| formula | space group | case | method | result | experimental value |
|---|---|---|---|---|---|
| Ba2CoBiO6 | I4/mmm | - | PBE+U | unit-cell edge length a 6.002 Å; c 8.105 Å | - |
| PbSrTi2O6 | P4mm | - | PBE | unit-cell edge length a 3.922 Å; c 8.185 Å; density ρ 6.416 g/cm³; mean nearest-neighbor separation 2.043 Å; minimum first-shell distance around Ti 1.803 Å; maximum first-shell bond length around titanium 1.978 Å | - |
| Rb2PbZnBr6 | P4/mmm | pressure: 1.5 GPa | PBE | unit-cell edge length a 5.675 Å; c 10.78 Å; density ρ 4.412 g/cm³; mean nearest-neighbor separation 2.887 Å; ⟨d_NN⟩ (Rb site, 12-fold coordination) 3.952 Å | - |
| SmGd3Al4O12 | Pm | - | PBE+U | unit-cell edge length a 5.296 Å; unit cell dimension b 7.521 Å; c 5.371 Å; cell angle beta (conventional cell) 90.10 deg | - |
| Mn3GaN | Pm-3m | spins ferromagnetic | PBE | unit-cell edge length a 3.773 Å; density ρ 7.687 g/cm³; mean nearest-neighbor separation 2.043 Å | Mn3GaN (perovskite type, Pm-3m): a = 3.903 Å (powder, 293 K) |
| ordered Hf0.5Ti0.5NbO4 | Pm | +1.2% axial strain in the [100] direction | r2SCAN | unit-cell edge length a 4.856 Å; unit cell dimension b 3.033 Å; c 9.512 Å; density ρ 6.403 g/cm³; mean nearest-neighbor separation 1.996 Å; minimum first-shell distance around Ti 1.952 Å | - |
| CoPtPd2Si4 | Pm | -2% axial strain in the [010] direction | PBEsol | unit-cell edge length a 5.449 Å; unit cell dimension b 3.364 Å; c 6.007 Å; density ρ 8.735 g/cm³; mean nearest-neighbor separation 2.354 Å; minimum first-shell distance around Si 2.304 Å | - |
| Ge2NCl | Pmn21 | - | rev-vdW-DF2 | unit-cell edge length a 3.361 Å; unit cell dimension b 10.04 Å; c 4.216 Å; density ρ 4.546 g/cm³; mean nearest-neighbor separation 2.151 Å | - |